Computed values

Task: estimate the DFT (LDA) result for Hf_{In} in copper indium telluride CuInTe₂ (space group No. 122) (on 1 of 8 sublattice sites) (remark: doubtful: the moment doesn't fit the electron count, so bands are partly filled on this k-mesh).
Answer: net spin moment of the cell 0.788 μB and largest spin moment on one atom 0.385 μB

Task: estimate the r2SCAN+D4 result for a neutral P vacancy in Rb2NaP (space group P63/mmc) (32-atom cell).
Answer: net spin moment of the cell 1 μB and largest spin moment on one atom 0.029 μB

Q: What does DFT (PBEsol) give for In_{Sr} (4-fold site) in strontium hafnium oxide SrHfO₃ (space group No. 63) (on 1 of 8 sublattice sites)?
A: The net spin moment of the cell is 1 μB and the largest spin moment on one atom is 0.254 μB.

Q: What does DFT (PBEsol) give for Cu substituting for Ti in karrooite (MgTi2O5) (space group Cmcm) (8.33% Cu)?
A: The net spin moment of the cell is 1 μB and the largest spin moment on one atom is 0.404 μB.

Q: What does hybrid DFT (HSE06) give for neutral Nᵢ in Pd₃NiCu₂ intermetallic (space group No. 123) (24-atom simulation cell)?
A: The net spin moment of the cell is 2.736 μB and the largest spin moment on one atom is 1.311 μB.

Task: estimate the DFT (LDA) result for neutral V_{Ta} in a sheet of NaTaOCl₄ (28-atom simulation cell).
Answer: net spin moment of the cell 0.998 μB and largest spin moment on one atom 0.235 μB

Q: What does r2SCAN+D3(BJ) give for neutral V_{Cu} in cesium copper tin fluoride Cs₂Cu₃SnF₁₂ (space group No. 166) (36-atom simulation cell) (remark: not the ground state; doubtful: the moment doesn't fit the electron count, so bands are partly filled on this k-mesh)?
A: The net spin moment of the cell is 4.279 μB and the largest spin moment on one atom is 0.959 μB.

Task: estimate the r2SCAN+rVV10 result for neutral V_{O} (next to 1 Fe) in scandium bismuth iron oxide ScBiFe₂O₆ (space group No. 38) (30-atom simulation cell) (remark: not the ground state).
Answer: net spin moment of the cell 28 μB and largest spin moment on one atom 3.808 μB

Task: estimate the DFT (PBEsol) result for neutral Tlᵢ in BaTlO₆I (space group No. 149) (27-atom simulation cell).
Answer: net spin moment of the cell 0.926 μB and largest spin moment on one atom 0.167 μB

Task: estimate the DFT (PBEsol) result for neutral V_{Al} (site 1 of 2) in yttrium aluminum oxide Y₃AlO₆ (space group No. 148) (40-atom simulation cell).
Answer: net spin moment of the cell 3 μB and largest spin moment on one atom 0.252 μB

Q: What does hybrid DFT (HSE06) give for neutral Li_{I} in Li₂NiO₆I (space group No. 146) (40-atom simulation cell)?
A: The net spin moment of the cell is 10 μB and the largest spin moment on one atom is 1.282 μB.

Q: What does DFT (LDA) give for Br_{Se} (site 4 of 4) in Zr₃S₂Se₄ (space group No. 156) (on 1 of 16 sublattice sites) (remark: doubtful)?
A: The net spin moment of the cell is 0.000 μB and the largest spin moment on one atom is 0.000 μB.

Q: What does r2SCAN+D3(BJ)-ATM give for neutral V_{Na} in NaAuS₂O₈ (space group No. 14) (48-atom simulation cell)?
A: The net spin moment of the cell is 0.997 μB and the largest spin moment on one atom is 0.050 μB.

Q: What does DFT (LDA) give for O_{N} (site 7 of 7) in Ga₃AlB₃N₇ (space group No. 160) (14.3% O substitution) (remark: doubtful: the moment doesn't fit the electron count, so bands are partly filled on this k-mesh)?
A: The net spin moment of the cell is 0.678 μB and the largest spin moment on one atom is 0.086 μB.

Q: What does DFT (r2SCAN) give for neutral Te_{In} in a sheet of gold indium telluride AuInTe₂ (32-atom simulation cell)?
A: The net spin moment of the cell is 1 μB and the largest spin moment on one atom is 0.358 μB.

Task: estimate the hybrid DFT (HSE06) result for Pb substituting for Li in LiThNSe (space group R-3m) (1 in 8) (remark: doubtful).
Answer: net spin moment of the cell 0.500 μB and largest spin moment on one atom 0.081 μB

Q: What does DFT (r2SCAN) give for neutral V_{Mn} in CaMn₂Bi₂ intermetallic (space group No. 164) (30-atom simulation cell)?
A: The net spin moment of the cell is 4.992 μB and the largest spin moment on one atom is 4.463 μB.

Q: What does DFT (r2SCAN) give for Te_{Br} (site 2 of 2) in potassium thallium bromide KTl₂Br₃ (space group No. 12) (on 1 of 15 sublattice sites)?
A: The net spin moment of the cell is 1 μB and the largest spin moment on one atom is 0.426 μB.

Task: estimate the r2SCAN+rVV10 result for neutral V_{In} in β-NaFeO2-type LiInS₂ (32-atom simulation cell).
Answer: net spin moment of the cell 1 μB and largest spin moment on one atom 0.400 μB

Q: What does DFT (r2SCAN) give for Mn_{Cd} in cinnabar-type CdTe (on 1 of 12 sublattice sites)?
A: The net spin moment of the cell is 5 μB and the largest spin moment on one atom is 4.551 μB.

Task: estimate the TASK result for neutral V_{Pd} in calcium palladium oxide CaPdO₃ (space group No. 182) (30-atom simulation cell).
Answer: net spin moment of the cell 4 μB and largest spin moment on one atom 0.396 μB

Q: What does DFT (PBEsol) give for neutral Cu_{Mn} in manganese copper telluride MnCu₃Te₄ (space group No. 215) (32-atom simulation cell) (remark: doubtful)?
A: The net spin moment of the cell is 7.296 μB.

Q: What does DFT (r2SCAN) give for neutral V_{In} (site 1 of 3) in scandium indium aluminum nitride Sc₄In₃AlN₈ (space group No. 160) (48-atom simulation cell) (remark: doubtful: the moment doesn't fit the electron count, so bands are partly filled on this k-mesh)?
A: The net spin moment of the cell is 1.802 μB and the largest spin moment on one atom is 0.460 μB.

Task: estimate the TM result for Cr_{Cd} in CdSiP₂ chalcopyrite (on 1 of 10 sublattice sites).
Answer: net spin moment of the cell 4.001 μB and largest spin moment on one atom 3.465 μB